Computed values

We ran r2SCAN meta-GGA on Fe2TmTe4 (P-3m1, No. 164) and found that its calculated density is 5.86 g cm⁻³, its decomposition energy ΔEd (compound minus competing phases) is 119 meV/atom and its density of states at the Fermi energy is 0.19 per eV per atom. When Sn2Mo3Ti (P4/mmm, No. 123) is calculated with r2SCAN meta-GGA, the calculated density is 8.87 g cm⁻³, the decomposition energy ΔEd (compound minus competing phases) is 247 meV/atom, the atomization energy per atom is 4.56 eV/atom and the density of states at the Fermi energy is 0.77 per eV per atom. When NbRuIn2Sn3 (R3m) is calculated with r2SCAN meta-GGA, the calculated density is 8.17 g cm⁻³, the decomposition energy ΔEd (compound minus competing phases) is 274 meV/atom, the atomization energy per atom is 3.80 eV/atom and the density of states at the Fermi energy is 0.26 per eV per atom. We ran r2SCAN meta-GGA on Fe6Hf3H8 (I4_1/a, No. 88) and found that its calculated density is 9.37 g cm⁻³, its decomposition energy ΔEd (compound minus competing phases) is 134 meV/atom, its atomization energy per atom is 4.04 eV/atom and its density of states at the Fermi energy is 0.37 per eV per atom. When Zr5YO9Se2F (Pmm2, No. 25) is calculated with r2SCAN meta-GGA, the calculated density is 5.94 g cm⁻³, the decomposition energy ΔEd (compound minus competing phases) is 96 meV/atom and the atomization energy per atom is 6.94 eV/atom. When Ca3Ti3Cu5 (Pmmn) (no spin) is calculated with r2SCAN meta-GGA, the calculated density is 4.49 g cm⁻³, the atomization energy per atom is 3.69 eV/atom and the density of states at the Fermi energy is 0.623 per eV per atom. When ScTi4P5 (Cmcm) is calculated with r²SCAN+rVV10, the calculated density is 4.06 g cm⁻³, the decomposition energy ΔEd (compound minus competing phases) is 37 meV/atom, the atomization energy per atom is 5.53 eV/atom and the density of states at the Fermi energy is 0.36 per eV per atom. When Zn2LiO2F (Cmc2_1, No. 36) is calculated with r2SCAN meta-GGA, the calculated density is 4.51 g cm⁻³, the decomposition energy ΔEd (compound minus competing phases) is 124 meV/atom and the atomization energy per atom is 3.85 eV/atom. When Cu4BaK2F16 (P422, No. 89) is calculated with r2SCAN meta-GGA, the calculated density is 3.52 g cm⁻³, the decomposition energy ΔEd (compound minus competing phases) is 67 meV/atom and the atomization energy per atom is 3.68 eV/atom. When Mn5CP2 (Pnma, No. 62) is calculated with r²SCAN+rVV10, the calculated density is 6.37 g cm⁻³, the decomposition energy ΔEd (compound minus competing phases) is 42 meV/atom, the atomization energy per atom is 4.43 eV/atom and the density of states at the Fermi energy is 0.07 per eV per atom. We ran r²SCAN+rVV10 on AuN3O9 (Fmm2, No. 42) (non-spin-polarized) and found that its calculated density is 3.27 g cm⁻³ and its atomization energy per atom is 3.56 eV/atom. We ran r2SCAN meta-GGA on WHfBaO6 (P-1, No. 2) and found that its calculated density is 6.88 g cm⁻³, its decomposition energy ΔEd (compound minus competing phases) is 54 meV/atom and its atomization energy per atom is 6.84 eV/atom. When Fe4LuSi2 (Pnnm, No. 58) is calculated with r2SCAN meta-GGA, the calculated density is 7.86 g cm⁻³, the atomization energy per atom is 5.01 eV/atom and the density of states at the Fermi energy is 0.419 per eV per atom. We ran r²SCAN+rVV10 on SrSn2O5 (Pbam) and found that its calculated density is 6.09 g cm⁻³, its decomposition energy ΔEd (compound minus competing phases) is 29 meV/atom and its atomization energy per atom is 5.20 eV/atom. We ran r²SCAN+U on FeNiHTeO6 (P2_1, No. 4) and found that its calculated density is 5.74 g cm⁻³. When NbSc3N4 (P-3m1, No. 164) is calculated with r2SCAN meta-GGA, the calculated density is 5.28 g cm⁻³, the decomposition energy ΔEd (compound minus competing phases) is 173 meV/atom, the atomization energy per atom is 6.56 eV/atom and the density of states at the Fermi energy is 0.20 per eV per atom.